{"formula": "rhombohedral MgO₃Si", "sg": "No. 155", "measured": "MgO3Si (ilmenite): bulk modulus = 212 GPa (isothermal)", "xc": "r²SCAN", "incompressibility [GPa]": 226}
{"formula": "AgCu2SbO4", "sg": "Pm", "xc": "r2SCAN+rVV10", "mass per unit volume [g cm⁻³]": 6.63, "ΔE vs. competing phases [meV atom⁻¹]": 101, "E_coh [eV atom⁻¹]": 4.10, "density of states at the Fermi level [per eV per atom]": 0.09}
{"formula": "orthorhombic AlGe", "sg": "No. 61", "xc": "r²SCAN", "average volume per atom [A^3/atom]": 20}
{"formula": "monoclinic As₄Sn₂Ti", "sg": "No. 11", "xc": "r2SCAN+rVV10", "average volume per atom [A^3/atom]": 21}